Simulation summary

* amorphous In-Ga-Zn oxide (In:Ga:Zn = 2:1:1), O atom (bonded to 1 In and 2 Ga; 3.27 Å from the defect) at an O vacancy (charge 0; the missing O was bonded to 1 Ga and 2 Zn; nearest metals Ga at 1.6 Å, Zn at 1.6 Å, Zn at 2.8 Å, Zn at 3.0 Å and Zn at 3.3 Å): LAK on r²SCAN geometries (remark: such values missed their lab check; a learned potential made the glass) C_Q (e²qQ/h) of ¹⁷O 4.80 MHz
* amorphous 4:2:3 indium-gallium-zinc oxide, O atom (bonded to 1 In and 2 Ga at 1.84 to 2.33 Å), pristine structure from quench run 1: HSE06 on r²SCAN geometries (remark: such values missed their lab check; a learned potential made the glass) C_Q (e²qQ/h) of ¹⁷O 5.73 MHz
* InGaZnO4 (amorphous), O atom (bonded to 1 Ga and 3 Zn; 3.89 Å from the defect) at interstitial H (charge -1; as a hydroxyl; nearest metals Zn at 2.4 Å, Zn at 2.4 Å, Zn at 2.5 Å, In at 2.7 Å and Ga at 2.8 Å): LAK on r²SCAN geometries (remark: such values missed their lab check; a learned potential made the glass; metals trap two of the electrons, and in HSE06 such forms are almost never as stable as charge +1; includes a lasting rearrangement of the glass) C_Q (e²qQ/h) of ¹⁷O -2.93 MHz
* amorphous 1:2:1 indium-gallium-zinc oxide, O atom (bonded to 2 In, 1 Ga and 1 Zn; 4.00 Å from the defect) at an O vacancy holding one H (charge +1; as H on metal; the missing O was bonded to 2 In and 1 Ga; nearest metals In at 2.0 Å, In at 2.1 Å, Ga at 3.0 Å, In at 3.3 Å and Zn at 3.3 Å): LAK on r²SCAN geometries (remark: such values missed their lab check; a learned potential made the glass) C_Q (e²qQ/h) of ¹⁷O -3.04 MHz
* amorphous In-Zn mixed oxide with a molar In-to-Zn ratio of 5:1, O atom (bonded to 3 In and 1 Zn at 2.04 to 2.13 Å), pristine structure from quench run 1: HSE06 on r²SCAN geometries (remark: such values missed their lab check; a learned potential made the glass) C_Q (e²qQ/h) of ¹⁷O -3.21 MHz
* amorphous In-Ga mixed oxide with a molar In-to-Ga ratio of 2:1, O atom (bonded to 3 In and 1 Ga at 2.05 to 2.24 Å), pristine structure from quench run 1: r²SCAN with semicore states (remark: such values missed their lab check; a learned potential made the glass) C_Q (e²qQ/h) of ¹⁷O -1.98 MHz
* amorphous 4:1:1 indium-gallium-zinc oxide, O atom (bonded to 2 In and 1 Ga at 1.93 to 2.14 Å), pristine structure from quench run 1: r²SCAN with semicore states (remark: such values missed their lab check; a learned potential made the glass) C_Q (e²qQ/h) of ¹⁷O -3.74 MHz
* amorphous In-Zn mixed oxide with a molar In-to-Zn ratio of 1:1, O atom (bonded to 2 In and 2 Zn at 1.97 to 2.23 Å), pristine structure from quench run 3: r²SCAN (remark: such values missed their lab check; a learned potential made the glass) C_Q (e²qQ/h) of ¹⁷O -1.83 MHz, asymmetry parameter η of the electric field gradient tensor 0.25
* Ga2O3 (amorphous), O atom (bonded to 3 Ga; 2.67 Å from the defect) at an O vacancy holding two H (charge +2; as one H on metal and a hydroxyl; the missing O was bonded to 3 Ga; nearest metals Ga at 1.8 Å, Ga at 1.9 Å, Ga at 2.2 Å, Ga at 2.8 Å and Ga at 2.9 Å): HSE06 on r²SCAN geometries (remark: such values missed their lab check; a learned potential made the glass) C_Q (e²qQ/h) of ¹⁷O 5.25 MHz
* amorphous 10:1:1 indium-gallium-zinc oxide, O atom (bonded to 4 In; 3.37 Å from the defect) at interstitial H (charge -1; as a hydroxyl; nearest metals In at 2.5 Å, In at 2.8 Å, In at 2.8 Å, Ga at 2.8 Å and Zn at 2.9 Å): r²SCAN (remark: such values missed their lab check; a learned potential made the glass; it may ionize in a larger cell; metals trap two of the electrons, and in HSE06 such forms are almost never as stable as charge +1; includes a lasting rearrangement of the glass) C_Q (e²qQ/h) of ¹⁷O 3.08 MHz, asymmetry parameter η of the electric field gradient tensor 0.64
* amorphous 3:1:1 indium-gallium-zinc oxide, O atom (bonded to 3 In; 3.25 Å from the defect) at an O vacancy (charge 0; the missing O was bonded to 2 In and 1 Ga; nearest metals Ga at 1.6 Å, In at 1.9 Å, In at 2.6 Å, In at 3.5 Å and In at 3.7 Å): LAK on r²SCAN geometries (remark: such values missed their lab check; a learned potential made the glass; it may ionize in a larger cell) C_Q (e²qQ/h) of ¹⁷O 3.86 MHz
* amorphous In-Ga oxide (In:Ga = 1:2), O atom (bonded to 1 In and 2 Ga; 3.02 Å from the defect) at interstitial H (charge -1; as H on metal; nearest metals Ga at 1.5 Å, Ga at 2.2 Å, Ga at 2.8 Å, Ga at 3.1 Å and Ga at 3.7 Å): LAK on r²SCAN geometries (remark: such values missed their lab check; a learned potential made the glass; usually not the lowest form at this charge; includes a lasting rearrangement of the glass) C_Q (e²qQ/h) of ¹⁷O 3.61 MHz
* amorphous 5:1:6 indium-gallium-zinc oxide, O atom (bonded to 2 In and 2 Zn; 3.76 Å from the defect) at an O vacancy holding two H (charge +2; as one H on metal and a hydroxyl; the missing O was bonded to 1 In and 3 Zn; nearest metals Zn at 1.8 Å, In at 2.0 Å, Zn at 2.4 Å, Zn at 2.4 Å and In at 3.6 Å): r²SCAN (remark: such values missed their lab check; a learned potential made the glass; includes a lasting rearrangement of the glass) C_Q (e²qQ/h) of ¹⁷O -2.71 MHz, asymmetry parameter η of the electric field gradient tensor 0.29
* amorphous 3:1:2 indium-gallium-zinc oxide, O atom (bonded to 3 In and 1 Zn; 2.93 Å from the defect) at an O vacancy holding one H (charge -1; as H on metal; the missing O was bonded to 2 In and 2 Zn; nearest metals In at 1.3 Å, In at 1.7 Å, In at 2.8 Å, Zn at 3.8 Å and Ga at 3.8 Å): r²SCAN (remark: such values missed their lab check; a learned potential made the glass; metals trap two of the electrons, and in HSE06 such forms are almost never as stable as charge +1) C_Q (e²qQ/h) of ¹⁷O 1.00 MHz, asymmetry parameter η of the electric field gradient tensor 0.66
* amorphous 1:1:4 indium-gallium-zinc oxide, O atom (bonded to 1 In and 3 Zn; 3.45 Å from the defect) at interstitial H (charge -1; as a hydroxyl; nearest metals In at 2.5 Å, Zn at 2.7 Å, Zn at 2.7 Å, Zn at 2.7 Å and Zn at 2.7 Å): LAK on r²SCAN geometries (remark: such values missed their lab check; a learned potential made the glass; metals trap two of the electrons, and in HSE06 such forms are almost never as stable as charge +1; includes a lasting rearrangement of the glass) C_Q (e²qQ/h) of ¹⁷O -2.59 MHz
* amorphous 1:3:2 indium-gallium-zinc oxide, O atom (bonded to 1 In, 1 Ga and 1 Zn; 3.62 Å from the defect) at an O vacancy holding one H (charge -1; as H on metal; the missing O was bonded to 3 Ga and 1 Zn; nearest metals Ga at 2.0 Å, Ga at 2.2 Å, Ga at 2.4 Å, Zn at 2.4 Å and Ga at 3.0 Å): LAK on r²SCAN geometries (remark: such values missed their lab check; a learned potential made the glass; it may ionize in a larger cell; metals trap two of the electrons, and in HSE06 such forms are almost never as stable as charge +1; includes a lasting rearrangement of the glass) C_Q (e²qQ/h) of ¹⁷O 4.65 MHz
* amorphous In-Ga mixed oxide with a molar In-to-Ga ratio of 1:1, O atom (bonded to 1 In and 2 Ga; 2.39 Å from the defect) at interstitial H (charge -1; as H on metal; nearest metals In at 1.8 Å, Ga at 2.1 Å, In at 2.3 Å, Ga at 3.3 Å and In at 3.4 Å): r²SCAN (remark: such values missed their lab check; a learned potential made the glass; usually not the lowest form at this charge) C_Q (e²qQ/h) of ¹⁷O 5.47 MHz, asymmetry parameter η of the electric field gradient tensor 0.45
* amorphous 1:3:6 indium-gallium-zinc oxide, O atom (bonded to 2 In, 1 Ga and 1 Zn; 2.98 Å from the defect) at an O vacancy (charge 0; the missing O was bonded to 1 In, 2 Ga and 1 Zn; nearest metals Ga at 1.7 Å, Ga at 1.7 Å, Zn at 1.8 Å, In at 2.7 Å and Ga at 3.2 Å): LAK on r²SCAN geometries (remark: such values missed their lab check; a learned potential made the glass; the sign means little, as η is near 1) C_Q (e²qQ/h) of ¹⁷O -2.31 MHz
* amorphous In-Ga mixed oxide with a molar In-to-Ga ratio of 3:1, O atom (bonded to 3 In; 3.13 Å from the defect) at an O vacancy holding one H (charge +1; as H on metal; the missing O was bonded to 2 In and 2 Ga; nearest metals Ga at 2.0 Å, In at 2.1 Å, Ga at 2.3 Å, In at 2.7 Å and Ga at 3.3 Å): LAK on r²SCAN geometries (remark: such values missed their lab check; a learned potential made the glass) C_Q (e²qQ/h) of ¹⁷O -3.26 MHz
* amorphous In-Zn mixed oxide with a molar In-to-Zn ratio of 1:2, O atom (bonded to 3 In and 1 Zn; to 2 In and 1 Zn without the defect; 2.76 Å from the defect) at an O vacancy holding one H (charge +1; as H on metal; the missing O was bonded to 2 In and 2 Zn; nearest metals Zn at 2.0 Å, Zn at 2.1 Å, In at 2.1 Å, In at 2.4 Å and Zn at 3.4 Å): r²SCAN (remark: such values missed their lab check; a learned potential made the glass) C_Q (e²qQ/h) of ¹⁷O 3.51 MHz, asymmetry parameter η of the electric field gradient tensor 0.77
* amorphous In-Ga-Zn oxide (In:Ga:Zn = 1:1:2), O atom (bonded to 1 Ga and 2 Zn; 1.95 Å from the defect) at interstitial H (charge +1; as a hydroxyl; nearest metals Zn at 2.2 Å, Zn at 2.5 Å, Zn at 2.5 Å, In at 2.7 Å and Zn at 3.1 Å): LAK on r²SCAN geometries (remark: such values missed their lab check; a learned potential made the glass) C_Q (e²qQ/h) of ¹⁷O 3.74 MHz
* amorphous In-Zn mixed oxide with a molar In-to-Zn ratio of 1:3, O atom (bonded to 1 In and 3 Zn; 3.19 Å from the defect) at an O vacancy (charge +2; the missing O was bonded to 1 In and 3 Zn; nearest metals Zn at 2.1 Å, In at 2.2 Å, Zn at 2.3 Å, Zn at 2.4 Å and In at 3.4 Å): HSE06 on r²SCAN geometries (remark: such values missed their lab check; a learned potential made the glass; includes a lasting rearrangement of the glass) C_Q (e²qQ/h) of ¹⁷O -1.98 MHz
* amorphous 1:4:1 indium-gallium-zinc oxide, O atom (bonded to 1 In, 1 Ga and 1 Zn at 1.84 to 2.07 Å) (the lower in coupling of 2 such), pristine structure from quench run 1: r²SCAN with semicore states (remark: such values missed their lab check; a learned potential made the glass) C_Q (e²qQ/h) of ¹⁷O 3.16 MHz
* amorphous In2O3, O atom (bonded to 4 In; 3.23 Å from the defect) at an O vacancy (charge +2; the missing O was bonded to 3 In; nearest metals In at 2.5 Å, In at 2.9 Å, In at 3.2 Å, In at 3.6 Å and In at 3.8 Å): HSE06 on r²SCAN geometries (remark: such values missed their lab check; a learned potential made the glass; includes a lasting rearrangement of the glass) C_Q (e²qQ/h) of ¹⁷O -3.14 MHz